DFT results

[RPBE//rev-vdW-DF2] Ni(Me-amd)2 adsorbed on Ni-terminated δ-Ni2Si(100) (axes b < a < c), Me-amd: N,N'-dimethylacetamidinate (remark: the same calculation in rev-vdW-DF2 missed its lab check on binding energies): harmonic free energy of adsorption at 10 Pa (200 °C) = -0.17 eV, harmonic free energy of adsorption at 10 Pa (300 °C) = 0.19 eV, harmonic free energy of adsorption at 10 Pa (400 °C) = 0.54 eV